First-principles data

At the r2SCAN level, Va_O in monoclinic hafnium oxide (on the O site with 4 Hf neighbours at a mean 2.20 Å, net spin 1 μB at charge -1 and 2 μB at charge -2) (remark: the spin is unsure; one charge would lose its carrier to a band; the host also self-traps holes; such energies were too low in their lab check) shows a vertical transition energy for radiative hole capture, initial charge state -2 of 4.16 eV. At the r2SCAN on HSE06 geometries level, P_Si in alpha-quartz silica [P3₂21] (charge 0, spin 1/2, about C2 symmetry, nucleus: Si with 4 O at 1.60 to 1.62 Å, 4.5 Å from the atom with the most spin, mean of 2 alike) (remark: this charge is never the stable one) shows a Voronoi spin population of the atom of 0.000 electrons. At the LAK on r2SCAN geometries level, an O atom (bonded to 1 In and 2 Zn; 3.46 Å from the defect) at interstitial H (charge +1; as a hydroxyl; nearest metals In at 2.7 Å, In at 2.8 Å, Zn at 2.9 Å, In at 3.2 Å and In at 3.6 Å) in amorphous InGaZnO4 of low density (4.75 g/cm³) (remark: such values missed their lab check; a learned potential made the glass; includes a lasting rearrangement of the glass) shows a ¹⁷O quadrupole coupling C_Q (eQV_zz/h) of 5.28 MHz. According to r2SCAN, AuNa₂ [I4/mcm] (r2SCAN structure) has an average Fermi velocity of 11.1 ×10⁵ m/s. At the transition-state theory with Eckart tunneling on r2SCAN-D4//ωB97X-D3(BJ) level, the gas-phase reaction Si(CH3)3(OCH3) + C6H5OH → Si(CH3)3(OC6H5) + CH3OH (second reactant: a molecular model of a phenolic hydroxyl; surface modeled: an oxidised carbon mask, or a resist) (remark: not checked against measurements) shows a log10 rate constant (cm3 molecule-1 s-1, 100 °C, high-P limit) of -32.0, a log10 rate constant (cm3 molecule-1 s-1, 200 °C, high-P limit) of -28.7, a log10 rate constant (cm3 molecule-1 s-1, 300 °C, high-P limit) of -26.5 and a log10 rate constant (cm3 molecule-1 s-1, 400 °C, high-P limit) of -25.0. At the HSE06-D3(BJ)//r2SCAN+rVV10 level, the etch step (*Ge)SiF3 → *GeF + SiF2(g) (SiF2 leaving; once the site has reacted with 2 F2; Ge in place of three of the site's Si neighbours) on Si(100)-(2×1) surface with every surface dimer terminated by one F per atom (1.18 nm² cell) (remark: r2SCAN+rVV10 missed its lab check on barriers; a higher saddle may lie on the way; the saddle may be that of another motion) shows an activation energy barrier of 2.85 eV, a reverse barrier from an intermediate of 1.00 eV and a largest cumulative energy rise from any state to a later one on the reaction and desorption pathway of 3.38 eV. According to r2SCAN+rVV10, a surface Ru atom (bonded to H and 9 Ru, and to Si of the adsorbate; 0.1 Å above the adsorbate-free surface's top heavy atom; one of 2 alike) beside reacted SiH2I2 (split into Si (on Ru), 2 × H (on Ru) and 2 × I (on Ru)) on pristine Ru(0001) (coverage 0.99 per nm²) (remark: other products may be lower) has a length of the Ru–H bond of 1.85 Å, a lower end of the Ru–Ru bond-length range of 2.60 Å, a max. Ru-Ru bond distance of 2.88 Å and a Ru–Si(ads) bond length of 2.31 Å. According to r2SCAN-D4//PBE0-D3(BJ), the gas-phase reaction Al(NEt2)3 + H2O → Al(NEt2)2(OH) + HNEt2 (remark: not checked against measurements) has a ΔrH(298 K) of -54.4 kJ mol⁻¹.